Calculated properties

C54 TiSi₂, Si-site vacancy (VSi) / RPBE (remark: not checked against measurements) / minimum principal component of the elastic dipole tensor (positive = expansive): -1.8 eV / middle principal value of the elastic dipole tensor Pij (positive = expands the crystal): -1.2 eV / maximum eigenvalue of the elastic dipole tensor Pij (positive = expansive): 1.7 eV
WC-type TaN, Au-on-Ta substitution (AuTa) / RPBE (remark: not checked against measurements) / minimum principal component of the elastic dipole tensor (positive = expansive): 1.6 eV / middle principal value of the elastic dipole tensor Pij (positive = expands the crystal): 11.0 eV / maximum eigenvalue of the elastic dipole tensor Pij (positive = expansive): 11.0 eV
B31 NiSi, Ge–vacancy complex (GeNi–VNi), in the lowest form on its migration path / GGA-PBEsol (remark: a rival form or path lies close; not checked against measurements) / minimum principal component of the elastic dipole tensor (positive = expansive): 1.2 eV / middle principal value of the elastic dipole tensor Pij (positive = expands the crystal): 2.5 eV / maximum eigenvalue of the elastic dipole tensor Pij (positive = expansive): 6.9 eV
quartz (SiO₂) (P3₂21, trigonal), Fe-on-Si substitution (FeSi), in its lowest form at each charge / DD-r²SCAN (remark: the supercell may bias an open shell's anisotropy; not checked against measurements) / minimum principal component of the elastic dipole tensor for q = 0 (positive = expansive): -0.7 eV / intermediate eigenvalue of the elastic dipole tensor in charge state 0 (positive for lattice expansion): 1.5 eV / largest principal value of the elastic dipole tensor in charge state 0 (positive for lattice expansion): 4.0 eV
wurtzite GaN (P6₃mc, hexagonal), B–B complex (BGa–BGa), in its lowest form at each charge / DD-r²SCAN (remark: the pair may not be bound; not checked against measurements) / minimum principal component of the elastic dipole tensor for q = 0 (positive = expansive): -34.0 eV / intermediate eigenvalue of the elastic dipole tensor in charge state 0 (positive for lattice expansion): -33.3 eV / largest principal value of the elastic dipole tensor in charge state 0 (positive for lattice expansion): -32.0 eV
beta-Ga₂O₃, N at an interstitial site (Nᵢ), in its lowest form at each charge / HSE06 (remark: not checked against measurements) / P_min (q = -1, EF at VBM), lowest principal value of the elastic dipole tensor Pij (P > 0 for expansion): 5.5 eV / intermediate principal value of the force dipole tensor (elastic dipole, positive for dilation of the crystal) in the -1 charge state, EF at the valence band top: 8.9 eV / most positive principal value of the elastic dipole tensor for charge state -1, Fermi level pinned at the VBM (positive for an expansive defect): 17.5 eV
diamond cubic Si (Fd-3m, cubic), B at an interstitial site (Bᵢ), in the lowest form on its migration path / GGA-PBEsol (remark: the same calculation in r2SCAN missed its lab check) / P_min (q = -1, EF at VBM), lowest principal value of the elastic dipole tensor Pij (P > 0 for expansion): -7.4 eV / intermediate principal value of the force dipole tensor (elastic dipole, positive for dilation of the crystal) in the -1 charge state, EF at the valence band top: -6.9 eV / most positive principal value of the elastic dipole tensor for charge state -1, Fermi level pinned at the VBM (positive for an expansive defect): 12.3 eV
α-Al₂O₃ (R-3c, rhombohedral), Co-on-Al substitution (CoAl), in its lowest form at each charge / DD-r²SCAN (remark: the supercell may bias an open shell's anisotropy; not checked against measurements) / P_min (q = +1, EF at VBM), lowest principal value of the elastic dipole tensor Pij (P > 0 for expansion): -2.9 eV / intermediate principal value of the force dipole tensor (elastic dipole, positive for dilation of the crystal) in the +1 charge state, EF at the valence band top: -2.9 eV / most positive principal value of the elastic dipole tensor for charge state +1, Fermi level pinned at the VBM (positive for an expansive defect): 4.8 eV
hexagonal La₂O₃ (P-3m1, trigonal), Zr-on-La substitution (ZrLa), in its lowest form at each charge / r²SCAN (remark: not checked against measurements) / P_min (q = +1, EF at VBM), lowest principal value of the elastic dipole tensor Pij (P > 0 for expansion): -11.1 eV / intermediate principal value of the force dipole tensor (elastic dipole, positive for dilation of the crystal) in the +1 charge state, EF at the valence band top: -9.0 eV / most positive principal value of the elastic dipole tensor for charge state +1, Fermi level pinned at the VBM (positive for an expansive defect): -3.9 eV
rutile SnO2 (P42/mnm), F on O's site, in its lowest form at each charge / DD-r²SCAN (remark: not checked against measurements) / P_min (q = +1, EF at VBM), lowest principal value of the elastic dipole tensor Pij (P > 0 for expansion): -5.2 eV / intermediate principal value of the force dipole tensor (elastic dipole, positive for dilation of the crystal) in the +1 charge state, EF at the valence band top: 2.4 eV / most positive principal value of the elastic dipole tensor for charge state +1, Fermi level pinned at the VBM (positive for an expansive defect): 6.2 eV
c-BN, Co-on-B substitution (CoB), in its lowest form at each charge / r²SCAN (remark: the spin is unsure; not checked against measurements) / minimum principal component of the elastic dipole tensor for q = 0 (positive = expansive): 14.5 eV / intermediate eigenvalue of the elastic dipole tensor in charge state 0 (positive for lattice expansion): 23.7 eV / largest principal value of the elastic dipole tensor in charge state 0 (positive for lattice expansion): 23.7 eV
ε-CoSi, Ru-on-Co substitution (RuCo) / r²SCAN (remark: not checked against measurements) / minimum principal component of the elastic dipole tensor (positive = expansive): 10.1 eV / middle principal value of the elastic dipole tensor Pij (positive = expands the crystal): 10.1 eV / maximum eigenvalue of the elastic dipole tensor Pij (positive = expansive): 11.3 eV
rock-salt MgO, Na–H complex (Na_Mg–Hᵢ), in its lowest form at each charge / DD-r²SCAN (remark: not checked against measurements) / minimum principal component of the elastic dipole tensor for q = 0 (positive = expansive): 5.2 eV / intermediate eigenvalue of the elastic dipole tensor in charge state 0 (positive for lattice expansion): 9.9 eV / largest principal value of the elastic dipole tensor in charge state 0 (positive for lattice expansion): 10.9 eV
4H-SiC (P63mc), S on Si's site, in its lowest form at each charge / DD-r²SCAN (remark: not checked against measurements) / minimum principal component of the elastic dipole tensor for q = 0 (positive = expansive): -2.2 eV / intermediate eigenvalue of the elastic dipole tensor in charge state 0 (positive for lattice expansion): 1.3 eV / largest principal value of the elastic dipole tensor in charge state 0 (positive for lattice expansion): 18.0 eV
zinc-blende SiGe, H at an interstitial site (Hᵢ), an ordered alloy, in its lowest form at each charge / HSE06 (remark: not checked against measurements) / P_min (q = -1, EF at VBM), lowest principal value of the elastic dipole tensor Pij (P > 0 for expansion): -0.4 eV / intermediate principal value of the force dipole tensor (elastic dipole, positive for dilation of the crystal) in the -1 charge state, EF at the valence band top: 1.4 eV / most positive principal value of the elastic dipole tensor for charge state -1, Fermi level pinned at the VBM (positive for an expansive defect): 1.4 eV
zinc-blende AlAs, O–H complex (O_As–Hᵢ), in its lowest form at each charge / HSE06 (remark: not checked against measurements) / P_min (q = +2, EF at VBM), lowest principal value of the elastic dipole tensor Pij (P > 0 for expansion): -4.4 eV / intermediate principal value of the force dipole tensor (elastic dipole, positive for dilation of the crystal) in the +2 charge state, EF at the valence band top: 4.1 eV / most positive principal value of the elastic dipole tensor for charge state +2, Fermi level pinned at the VBM (positive for an expansive defect): 5.5 eV
HfO₂ (Pca2₁, orthorhombic), Sr-on-Hf substitution (SrHf), in its lowest form at each charge / DD-r²SCAN (remark: not checked against measurements) / minimum principal component of the elastic dipole tensor for q = 0 (positive = expansive): 16.8 eV / intermediate eigenvalue of the elastic dipole tensor in charge state 0 (positive for lattice expansion): 19.1 eV / largest principal value of the elastic dipole tensor in charge state 0 (positive for lattice expansion): 26.5 eV
beta-Si₃N₄, N-on-Si antisite (NSi), in its lowest form at each charge / DD-r²SCAN (remark: not checked against measurements) / P_min (q = -1, EF at VBM), lowest principal value of the elastic dipole tensor Pij (P > 0 for expansion): -7.1 eV / intermediate principal value of the force dipole tensor (elastic dipole, positive for dilation of the crystal) in the -1 charge state, EF at the valence band top: 7.9 eV / most positive principal value of the elastic dipole tensor for charge state -1, Fermi level pinned at the VBM (positive for an expansive defect): 8.3 eV
InGaZnO₄ (P2/m, monoclinic), Sn–Zn complex (SnGa–ZnGa), with its cations ordered, in its lowest form at each charge / HSEsol (remark: the supercell may bias an open shell's anisotropy; not checked against measurements) / P_min (q = +1, EF at VBM), lowest principal value of the elastic dipole tensor Pij (P > 0 for expansion): 11.8 eV / intermediate principal value of the force dipole tensor (elastic dipole, positive for dilation of the crystal) in the +1 charge state, EF at the valence band top: 12.7 eV / most positive principal value of the elastic dipole tensor for charge state +1, Fermi level pinned at the VBM (positive for an expansive defect): 16.1 eV
wurtzite AlN (P63mc), O on N's site next to O on N's site, in its lowest form at each charge / HSE06 (remark: not checked against measurements) / P_min (q = -2, EF at VBM), lowest principal value of the elastic dipole tensor Pij (P > 0 for expansion): -1.3 eV / intermediate principal value of the force dipole tensor (elastic dipole, positive for dilation of the crystal) in the -2 charge state, EF at the valence band top: 21.6 eV / most positive principal value of the elastic dipole tensor for charge state -2, Fermi level pinned at the VBM (positive for an expansive defect): 22.9 eV
bixbyite In₂O₃ (Ia-3, cubic), Ru-on-In substitution (RuIn), in its lowest form at each charge / HSE06 (remark: the supercell may bias an open shell's anisotropy; not checked against measurements) / P_min (q = +1, EF at VBM), lowest principal value of the elastic dipole tensor Pij (P > 0 for expansion): -7.9 eV / intermediate principal value of the force dipole tensor (elastic dipole, positive for dilation of the crystal) in the +1 charge state, EF at the valence band top: -6.0 eV / most positive principal value of the elastic dipole tensor for charge state +1, Fermi level pinned at the VBM (positive for an expansive defect): -5.4 eV
zircon-type ZrSiO₄, La-on-Zr substitution (LaZr), in its lowest form at each charge / HSEsol (remark: the supercell may bias an open shell's anisotropy; not checked against measurements) / P_min (q = +1, EF at VBM), lowest principal value of the elastic dipole tensor Pij (P > 0 for expansion): 24.3 eV / intermediate principal value of the force dipole tensor (elastic dipole, positive for dilation of the crystal) in the +1 charge state, EF at the valence band top: 25.2 eV / most positive principal value of the elastic dipole tensor for charge state +1, Fermi level pinned at the VBM (positive for an expansive defect): 31.5 eV
HfZrO4 (Pc), La on Hf's site next to interstitial H, an ordered alloy, in its lowest form at each charge / DD-r²SCAN (remark: not checked against measurements) / P_min (q = -2, EF at VBM), lowest principal value of the elastic dipole tensor Pij (P > 0 for expansion): 15.7 eV / intermediate principal value of the force dipole tensor (elastic dipole, positive for dilation of the crystal) in the -2 charge state, EF at the valence band top: 20.4 eV / most positive principal value of the elastic dipole tensor for charge state -2, Fermi level pinned at the VBM (positive for an expansive defect): 34.5 eV
C (Fd-3m), N on C's site next to N on C's site, in its lowest form at each charge / r²SCAN / minimum principal component of the elastic dipole tensor for q = 0 (positive = expansive): -8.1 eV / intermediate eigenvalue of the elastic dipole tensor in charge state 0 (positive for lattice expansion): -8.1 eV / largest principal value of the elastic dipole tensor in charge state 0 (positive for lattice expansion): 28.2 eV
cubic BAs, vacancy–vacancy complex (VAs–VB), in its lowest form at each charge / DD-r²SCAN (remark: not checked against measurements) / minimum principal component of the elastic dipole tensor for q = 0 (positive = expansive): -6.2 eV / intermediate eigenvalue of the elastic dipole tensor in charge state 0 (positive for lattice expansion): -5.6 eV / largest principal value of the elastic dipole tensor in charge state 0 (positive for lattice expansion): 1.5 eV
diamond-cubic Ge, C at an interstitial site (Cᵢ), in the lowest form on its migration path / HSE06 (remark: the same calculation in r2SCAN missed its lab check) / minimum principal component of the elastic dipole tensor for q = 0 (positive = expansive): -4.0 eV / intermediate eigenvalue of the elastic dipole tensor in charge state 0 (positive for lattice expansion): 6.6 eV / largest principal value of the elastic dipole tensor in charge state 0 (positive for lattice expansion): 14.3 eV
θ-CuAl₂, Mn-on-Cu substitution (MnCu) / RPBE (remark: not checked against measurements) / minimum principal component of the elastic dipole tensor (positive = expansive): -1.0 eV / middle principal value of the elastic dipole tensor Pij (positive = expands the crystal): 0.8 eV / maximum eigenvalue of the elastic dipole tensor Pij (positive = expansive): 0.8 eV
cubic InP (F-43m, cubic), vacancy–H complex (V_In–Hᵢ), in its lowest form at each charge / HSE06 / P_min (q = -1, EF at VBM), lowest principal value of the elastic dipole tensor Pij (P > 0 for expansion): -4.8 eV / intermediate principal value of the force dipole tensor (elastic dipole, positive for dilation of the crystal) in the -1 charge state, EF at the valence band top: -3.1 eV / most positive principal value of the elastic dipole tensor for charge state -1, Fermi level pinned at the VBM (positive for an expansive defect): -1.7 eV
alpha-Ti (P63/mmc), interstitial F, in the lowest form on its migration path / r²SCAN (remark: the same calculation in PBEsol missed its lab check) / minimum principal component of the elastic dipole tensor (positive = expansive): 3.9 eV / middle principal value of the elastic dipole tensor Pij (positive = expands the crystal): 3.9 eV / maximum eigenvalue of the elastic dipole tensor Pij (positive = expansive): 5.7 eV
zinc-blende GaP (F-43m, cubic), O–Si complex (OP–SiGa), in its lowest form at each charge / HSE06 (remark: not checked against measurements) / minimum principal component of the elastic dipole tensor for q = 0 (positive = expansive): -16.5 eV / intermediate eigenvalue of the elastic dipole tensor in charge state 0 (positive for lattice expansion): -13.2 eV / largest principal value of the elastic dipole tensor in charge state 0 (positive for lattice expansion): 0.8 eV
monoclinic ZrO2 (P21/c), interstitial F, in its lowest form at each charge / DD-r²SCAN (remark: not checked against measurements) / P_min (q = -1, EF at VBM), lowest principal value of the elastic dipole tensor Pij (P > 0 for expansion): 0.8 eV / intermediate principal value of the force dipole tensor (elastic dipole, positive for dilation of the crystal) in the -1 charge state, EF at the valence band top: 3.1 eV / most positive principal value of the elastic dipole tensor for charge state -1, Fermi level pinned at the VBM (positive for an expansive defect): 6.7 eV
quartz-type GeO₂, vacancy–H complex (V_Ge–Hᵢ), in its lowest form at each charge / DD-r²SCAN (remark: not checked against measurements) / P_min (q = -1, EF at VBM), lowest principal value of the elastic dipole tensor Pij (P > 0 for expansion): -11.9 eV / intermediate principal value of the force dipole tensor (elastic dipole, positive for dilation of the crystal) in the -1 charge state, EF at the valence band top: -2.7 eV / most positive principal value of the elastic dipole tensor for charge state -1, Fermi level pinned at the VBM (positive for an expansive defect): 6.6 eV